When Cu2ZnGeTe4 in Aem2 is calculated with HSE06, the calculated band gap is 0.0 eV. When CaCu3PdZn2 in Fmm2 (+0.8% biaxial strain in the (001) plane) is calculated with r2SCAN (remark: doubtful), the density of states within about 0.2 eV of the Fermi level is 0.342 states/eV per atom. When TlH2N in P2_1/m (+1.5% biaxial strain parallel to (001)) is calculated with r2SCAN-L (remark: doubtful: a label or description may not fit the structure that was computed), the hole mass (harmonic mean over directions) is 0.826 m_e. We ran MS-B86bl on CoRuAs in F-43m and found that its formation energy is 0.0 eV/atom. We ran OFR2 on lithium hexafluoromolybdate(IV) in P312 ((0001)-plane biaxial strain: -1.5%, cell clamped out of plane) (remark: doubtful: the cell isn't fully relaxed) and found that its net magnetic moment is 0.2 μB/atom. When Hg3ZnSTe3 in R3m is calculated with Stillinger-Weber (force field), the volume is 30 Å³/atom. We ran r2SCAN on guanajuatite (bismuth selenide) ([010]–[001] shear strain: +0.75%) and found that its mean electron effective mass is 0.30 m_e. As measured, unstrained Bi2Se3 (trigonal, R-3m) has an electron mass of 0.15 m_e (density-of-states). When ZrNb2Si2C5 in P3m1 (P3m1 order with 10% unlike pairs) is calculated with PBEsol, the volume is 13 Å³/atom. When NpBr4 in I41/amd (+2.25% biaxial strain in the (100) plane, other dimensions held) is calculated with optB86b-vdW+U+SOC, the largest spin moment on one atom is 2.286 μB and the largest orbital moment on one atom, in size is 0.083 μB. When Ru9Pt in P-6m2 is calculated with GFN1-xTB (tight binding), the lowest optical phonon at the zone centre (negative if imaginary) is 18.11 cm⁻¹. When CaMg3Hf4Co6 in Pm is calculated with vdW-DF2, the volume is 18 Å³/atom. When Sc4ZrAu in P4/mmm is calculated with MS1, the density of states within about 0.2 eV of the Fermi level is 1.312 states/eV per atom.